| Formula | Space group | Case | Method | Remark | Equilibrium vacancy-mechanism diffusion activation energy Q, measured from its lowest-energy site [eV] |
|---|---|---|---|---|---|
| Hf | P63/mmc | dissolved Nb | RPBE on r²SCAN geometries | the same calculation in r2SCAN missed its lab check on differences between solutes | 2.91 |